[optB88-vdW//rev-vdW-DF2] elementary step *SiOC(CF3)(CHC(CF3)(O)) → *hfac + *Si over Ru(0001), hfac: hexafluoroacetylacetonate (remark: the same calculation in rev-vdW-DF2 missed its lab check): activation barrier from the adsorbed reactant = 0.45 eV
[B2GP-PLYP-D3(BJ)//ωB97X-D3(BJ)] gas-phase ion-pair formation e⁻ + GaMe2(CF3) → GaMe2⁺ + CF3⁻ + e⁻ (remark: not checked against measurements): thermochemical threshold energy at 0 K = 7.47 eV